formula	symmetry	system	functional	remark	surface formation energy [J/m2]
Co4SiGe3	Cm	(010) surface, 7.3 Å film	PBEsol	-	1.91
delta-TiN	-	(110)-oriented surface, 9.0 Å thick layer	PBEsol	doubtful: it includes the strain energy of another functional's geometry	2.92
Mn₂Fe₃	Fmmm	(010)-oriented surface, 7.8 Å thick layer	optB88-vdW	doubtful: it includes the strain energy of another functional's geometry	3.05
LaPdGa₃	I4̄m2	(100)-oriented surface, 8.5 Å thick layer	PBE	doubtful: it includes the strain energy of another functional's geometry	1.07